Calculations on the PtBe (1 0 0) surface (#198) with DFT (r2SCAN) yield a surface energy of 1.9 J m-2.

With hybrid DFT (HSE06), we obtain for Tl₂MnF₆ (#216) a calculated Eg of 2.6 eV.

Calculations on TaS₃ (#11) with r²SCAN+rVV10 yield a total magnetic moment per atom of 0.0 μB per atom.

Calculations on NiSn₂O₅ (#14) with r²SCAN+U+rVV10 yield a ρ_calc of 6.89 g/cm^3 and a decomposition energy ΔEd (compound minus competing phases) of 37 meV atom⁻¹.

With DFT (r2SCAN), we obtain for Ba₂Sc₂Te₅ (#62) a ρ_calc of 5.47 g/cm^3, a decomposition energy ΔEd (compound minus competing phases) of 86 meV atom⁻¹ and a cohesive energy of the solid of 4.28 eV per atom.

Calculations on Hf3Ti2Co2Pd13 (P4/mmm) (double counting: fixed, bands: pbesol, kelvin: 600) with PBEsol+DMFT at 600 K with a fixed double counting, paramagnetic yield a band gap of the paramagnetic state from DMFT of 0.0 eV, a m*/m_band (DMFT) of 2.01, an electronic specific heat coefficient γ per formula unit from dynamical mean-field theory of 47.8 mJ/(mol K²), a maximum single-axis long-lived local moment of the paramagnetic phase from DMFT of 0.68 μ_B and a maximum DMFT instantaneous local moment √⟨m_z²⟩ of 1.61 μ_B.

Calculations on the TiMoMnRu₃Ga₂ (0 0 1) surface (#67) with DFT (r2SCAN) yield a surface energy of 2.5 J m-2.

Calculations on BaMnO₂ (#122) with DFT (r2SCAN) yield a calculated Eg of 1.8 eV.